First-principles data

Task: estimate the HSE06 result for ZnInON (space group Pca21).
Answer: computed direct gap E_g^dir 1.34 eV